| formula | space group | system | method | remark | result |
|---|---|---|---|---|---|
| InGaAlN3 | P3m1, no. 156 | - | GGA-PBE | doubtful | static relative permittivity 12 |
| ordered Sc0.25In0.75N | Pm-3m, no. 221 | - | LAK | - | ΘD (elastic) 533.2 K |
| ceria (cerium(IV) oxide) | Fm-3m, no. 225 | Zr_Ce defect, site fraction 1/8 | SevenNet-0 (machine-learned potential) | - | ΔE_sub 0.7 eV |
| Cd6S5Se | P3m1 | - | MACE-MPA-0 (machine-learned potential) | - | heat of formation -0.6 eV/atom |